compound & symmetry & case & method & remark & result \\
\hline
La$_3$SbBi$_2$ & P-3m1 & - & HSE06 & - & calculated bandgap energy 0.00 eV \\
Sr2AlNbO6 & Fm-3m & -0.8% uniaxial strain along [110] & r²SCAN+D3(BJ)-ATM & - & V/N 11.7 Å3/atom \\
LuTiGe & P4/nmm & - & WC & - & density of electronic states g(E) within roughly 0.2 eV on either side of the Fermi level 0.850 states/eV per atom \\
B$_5$Bi$_2$As$_2$Sb & R3m & - & PBEsol & - & elastic constant C$_{13}$ 36.63 GPa; elastic constant C$_{33}$ 250.7 GPa; elastic constant C$_{44}$ 75.40 GPa; Hill-averaged Poisson ratio 0.182; polycrystalline longitudinal sound velocity 5.463 km/s; S-wave velocity of the polycrystalline material 3.407 km/s \\
Au$_2$AgGa & I4/mmm & lattice fixed to that of Pt$_2$AgGa & r2SCAN & - & density of electronic states g(E) within roughly 0.2 eV on either side of the Fermi level 0.284 states/eV per atom \\
FrInTe2 & P63/mmc & - & MS0 & - & conduction-band effective mass 0.32 m_0 \\
PdAuIn$_2$ & P-3m1 & -1.5% biaxial strain parallel to (0001) & r2SCAN & - & lattice strain Δd/d$_0$ of the (0001) planes 1.341 % \\
Te$_4$Sb$_3$AsCl$_4$ & Cm & - & LDA & doubtful & conduction-band effective mass 0.26 m_0 \\